NiPt<sub>2</sub>Cu in P4/mmm | r²SCAN | bulk modulus: 223 GPa
Co<sub>9</sub>Ge in P2<sub>1</sub>/m | r²SCAN | largest atomic moment: 1.93 μB | magnetisation: 1.63 T | size of the spin polarisation at Fermi level: 63 % | lead of parallel spins over the best other order: 14 meV per magnetic atom
Mg<sub>2</sub>TeSe in P6<sub>3</sub>/mmc | r2SCAN+rVV10 | formation energy: -1.21 eV/atom
Zn<sub>2</sub>ZrON<sub>2</sub> in P6<sub>3</sub>mc | r²SCAN | bulk modulus: 144 GPa
GaAsSe3 in P3m1 | r2SCAN+rVV10 | volume: 24.4 Å³/atom
K<sub>4</sub>Li<sub>8</sub>Bi<sub>3</sub>Sb in Pm-3m | HSE06 | volume: 24.3 Å³/atom
Be<sub>8</sub>Se<sub>3</sub>S<sub>5</sub> in P-4 | HSE06 | computed band gap: 3.69 eV
NaNbN<sub>2</sub> in R-3m | r²SCAN | magnetic moment: 0.00 μB/atom
Zr<sub>4</sub>Ge<sub>3</sub>Si in Pmm2 | r²SCAN | shear modulus: 80 GPa | Young's modulus: 200 GPa
HfRhAs in P6<sub>3</sub>mc | r²SCAN | density: 11.01 g/cm³ | cohesive energy: 5.88 eV/atom | states at Fermi level: 0.009 per eV per atom
Er<sub>2</sub>Pt<sub>9</sub>Ga<sub>3</sub> in C2/c | r²SCAN | formation energy: -0.95 eV/atom
Sc5Se6S2 in R-3m, (01-15) surface | r2SCAN+rVV10 (remark: perhaps lowered by a distortion) | surface energy: 0.45 J/m2
Li7Ag2As3 in P63/mcm | r2SCAN+rVV10 | formation energy: -0.62 eV/atom
Re2O5F in P4/mmm | r²SCAN | formation energy: -1.86 eV/atom
SrZrSe<sub>3</sub> in Pnma | HSE06 | computed band gap: 1.50 eV
CsNi3Ge3 in P-3m1, no spin | r2SCAN+rVV10 | volume: 19.5 Å³/atom
Er<sub>5</sub>Pd<sub>2</sub>Cu<sub>2</sub> in I4/mmm, H<sub>i</sub> | r²SCAN (remark: in a cell of 18 atoms) | binding energy of one added H atom: 1.09 eV | volume that one added H atom takes up: -0.5 Å³
ScSbO<sub>3</sub> in R3m | r²SCAN | volume: 14.8 Å³/atom
ThMgAl<sub>44</sub>Si<sub>14</sub> in P4/m | r²SCAN | density: 3.14 g/cm³ | energy above competing phases: 192 meV/atom | cohesive energy: 3.70 eV/atom | states at Fermi level: 0.38 per eV per atom
CsY<sub>3</sub>HfZr<sub>4</sub>N<sub>9</sub> in P3m1 | r2SCAN+rVV10 | formation energy: -1.87 eV/atom
BaLaCuThS<sub>5</sub> in Fmmm | r²SCAN | volume: 23.4 Å³/atom
Ti4Ru3 in R-3 | r²SCAN | volume: 14.7 Å³/atom
TcAs<sub>23</sub>Te<sub>24</sub>Se<sub>23</sub>Br in P1 | r2SCAN+rVV10 | density: 5.42 g/cm³ | cohesive energy: 2.83 eV/atom
Mn<sub>2</sub>Sb in F-43m, double counting: fixed, kelvin: 600 | r2SCAN+DMFT at 600 K with a fixed double counting | magnetic ions' share of the states at the poorer edge of the gap by DMFT, taken as 0 if there is no gap or a wide band sets it: 0.00 %